First-principles data

Calculations on gaseous Se(NCO)2 (name: bis(isocyanato)selenium) with binary-encounter-Bethe (BEB) theory on Hartree-Fock orbitals with an ωB97M-V threshold (remark: not checked against measurements) yield a σ$_{ion}$ (total, electron impact, 10 eV) of 0.132 Å², a σ$_{ion}$ (total, electron impact, 12 eV) of 0.489 Å², a σ$_{ion}$ (total, electron impact, 15 eV) of 1.33 Å², a σ$_{ion}$ (total, electron impact, 20 eV) of 3.15 Å², a σ$_{ion}$ (total, electron impact, 30 eV) of 6.66 Å² and a σ$_{ion}$ (total, electron impact, 50 eV) of 10.0 Å².
With r²SCAN+rVV10, we obtain for wz-GaN:Li,Nb with 8.33% Li and 8.33% Nb as percentages of all cation sites (stress-free, one quasi-random Ga40Li4Nb4N48 cell) a N effective coordination number of 3.9 and a mean bond distance of N to its bonded neighbours of 1.951 angstrom.
Calculations on the gas-phase reaction Al(CH3CH(CH2)CH3)2F → Al(CH3CH(CH2)CH3)(CH3)F + CH3CHCH2 with PBE0-D3(BJ) (remark: the same calculation in ωB97M-V missed its lab check on main-group barriers) yield a ΔH‡(298 K), single step of 144.5 kJ mol⁻¹ and a ΔS‡(298 K, 1 bar), single step of -14 J/(mol K).
Calculations on the band of the C-H stretch of CH2 bonded to C and N (the lower in wavenumber of 2 such; one mode per cell) at the reacting site after the step O-H* + Hf(NEtMe)4 → O-Hf(NEtMe)3* + HNEtMe on Si(100)-(2×1) surface made up of H–Si–Si–OH dimers with all OH groups on one side of the row (1.2 nm² cell) with rev-vdW-DF2 (remark: the product may have lower forms) yield a ⟨d⟩ of the stretching bonds of 1.113 angstrom.
Calculations on silicon-doped ZrO$_2$, monoclinic P21/c polymorph, 6.25% cation-site doping (clamped to the polar phase's (001) plane at -3% biaxial strain, in its own lowest orientation, one quasi-random Zr30Si2O64 cell) with r²SCAN+rVV10 (remark: not checked against measurements) yield a total energy relative to the ferroelectric orthorhombic (Pca2_1) film of -26.8 meV per formula unit.
With PBEsol, we obtain for Zn at the coincidence interface of Cu(111) with Si-terminated 3C-SiC(111) (one solute atom per 0.72 nm², matched at 13:9 surface cells, rotated by 13.9°, SiC strained by -1.4% and -1.4%) (remark: not checked against measurements; an idealized interface, with no sites tried inside the SiC) a solute segregation energy to the lowest-energy site from a substitutional site in bulk Cu (negative if bound) of 0.00 eV.
Calculations on dicobalt hexacarbonyl tert-butylacetylene adsorbed on fluorinated β-Ga2O3(010), with 2.9 terminal F and 8.7 bridging F per nm² (coverage 0.73 per nm², intact) with RPBE-D3//r²SCAN+rVV10 (remark: not checked against measurements; the surface is metastable, as it has a lower form) yield an E$_{ads}$ (negative for stable adsorption) of -0.67 eV.
With RPBE//rev-vdW-DF2, we obtain for surface-bound C$_2$H$_6$ on IrSi (011) in the b < a < c axis setting, Si-terminated (remark: the same calculation in rev-vdW-DF2 missed its lab check) an adsorption energy (negative values indicate binding) of 0.15 eV and a ΔE$_f$ [CH$_4$(g)/H$_2$(g) reference] of 0.97 eV.